DFT results

DFT (PBEsol) predicts that Co10Ni2BP11 (Pm) has a volume of 10.9 Å³/atom.

r2SCAN+U predicts that Mg4Fe8SiO4(SO4)7F8 (No. 1) has a density of 3.36 g/cm³ and an energy above competing phases of 70 meV/atom.

r2SCAN+rVV10 predicts that a neutral Se vacancy in Hg2ZnSe3 (Cc) has a change of the net moment by a vacancy of 0.00 μB.

r2SCAN meta-GGA predicts that BiZn23GaCr7N32 (Cm) has a net moment of 0.00 μB/atom.

r2SCAN+U gives LiFeSiO4 (No. 146) a density of 3.07 g/cm³ and an energy above competing phases of 20 meV/atom.

r2SCAN for the defects, against the other code's G0W0 band edges predicts that BaSn2O5 (P-1) has a p-type doping limit above G0W0's valence-band top of 1.91 eV.

HSE06 hybrid DFT predicts that LiMg14InSeS15 (No. 10) has a computed band gap with spin-orbit coupling of 2.75 eV and an energy above competing phases of 27 meV/atom.

r2SCAN meta-GGA predicts that Hf3Ti2Si3 (P63/mcm) has a shear modulus of 103 GPa and a Young's modulus of 252 GPa.

r2SCAN+U predicts that CdMn12Al7Si11O44(AsO4) (P1) has a shear modulus of 82 GPa and a Young's modulus of 211 GPa.

RPBE gives Y2Ni3Ga (No. 166) an adsorption energy of N by RPBE of -1.18 eV.

r2SCAN meta-GGA predicts that the KTi4GeO2Te2(001) surface (No. 99) (remark: on the K side of (001), next to Ge and K) has a barrier to splitting gaseous H2 in r2SCAN of 0.55 eV and a transition-state energy for splitting H2 in r2SCAN of 0.55 eV.

DD-RSH-CAM with spin-orbit coupling predicts that ordered Mg0.5Zn0.5S (No. 122) has a computed excess of the least direct gap over the band gap by DD-RSH-CAM of 0.00 eV.